Simulation summary

With ωB97M-V//PBE0-D3(BJ), we obtain for the gas-phase reaction Hf(MeCp)Br3 → Hf(MeCp)Br2 + Br (remark: not checked against measurements) a DH_298 (bond dissociation enthalpy) of 410.3 kJ mol⁻¹, a Gibbs free energy change of the reaction at 298 K and 1 bar of 367 kJ mol⁻¹, a Gibbs free energy change of the reaction at 500 K and 1 bar of 336 kJ mol⁻¹ and a Gibbs free energy change of the reaction at 700 K and 1 bar of 306 kJ mol⁻¹. With DFT (r2SCAN), we obtain for hexagonal ZrB2 in P6/mmm, hexagonal (AlB2-type phase, under pure shear stress on (10-10) along [0001]) a stored elastic energy under 21% shear deformation of 328.2 meV per atom, a stored elastic energy under 24.5% shear deformation of 431.1 meV per atom, a stored elastic energy under 26.2% shear deformation of 485.5 meV per atom and a stored elastic energy under 27.1% shear deformation of 513.0 meV per atom. Calculations on polar orthorhombic (Pca21) HfO2 with Be on 3.12% of the cation sites and compensating vacancies on 1.56% of the O sites (zero stress, single Hf31BeO63 SQS cell, homogeneous polarization switching with polar and spacer layers interchanged) with DFT (r2SCAN) (remark: not checked against measurements) yield an energy difference between the reversed and initial states at fixed dopant positions of -2.3 meV per formula unit and a spontaneous polarisation along c, taken as half the switched charge of 45.7 μC/cm2. Calculations on Ir on Ga's site in ZnInGaO4 in R3m with hybrid DFT (HSE06) (remark: a charge may not be stable) yield a lower end of the stable charge-state range of -1 e. With RPBE//rev-vdW-DF2, we obtain for the bond scission of adsorbed OCHCHCO that gives OCCHCO* and H* on cobalt (0001) an intrinsic activation energy of the surface step, from the adsorbed reactant of 0.26 eV and an apparent activation energy relative to the gas-phase reactant of -0.18 eV. With HSE06 (partly with r2SCAN force constants) + T-matrix and Boltzmann transport, we obtain for substitutional Ni in cubic C in Fd-3m, cubic (defect charge -1, spin moment 3 μB, concentration 1·10²⁰ cm⁻³, neglecting scattering by free electrons and holes) (remark: the same calculation in r2SCAN missed its lab check on dopants that give free carriers; leaves out scattering by the defect's spin or reorientation; from a small supercell, whose images affect the defect strongly) an average phonon-defect scattering rate at 4 THz of 1.2 ns⁻¹, an average phonon-defect scattering rate at 6 THz of 18 ns⁻¹, an average phonon-defect scattering rate at 8 THz of 690 ns⁻¹, an average phonon-defect scattering rate at 12 THz of 66 ns⁻¹, an average phonon-defect scattering rate at 16 THz of 99 ns⁻¹ and an average phonon-defect scattering rate at 24 THz of 100 ns⁻¹. Calculations on Si-site B at the (111) twin boundary in NiSi (MnP structure type) (1 solute atom per 1.14 nm²) with DFT (r2SCAN) (remark: not checked against measurements; the cut leaves faces that lie above the crystal's plain ones) yield a Rice-Wang embrittlement energy per solute atom, signed negative for embrittlers and positive for cohesion enhancers, solute at its lowest-energy site on either fracture surface of -0.07 eV, an areal change in separation energy caused by the solute, for the most favorable site on either fracture surface of -0.01 J/m^2 and a surface binding energy of the solute with respect to a substitutional site in bulk NiSi, most stable site on either fracture surface, negative for binding of -0.58 eV. Calculations on cubic Y3GaC in Pm-3m, cubic (r2SCAN-optimized geometry) with hybrid DFT (HSE06) (remark: its Fermi surface is small, so slight doping could change this greatly) yield a vF (Fermi-surface average) of 3.27 ×10⁵ m/s.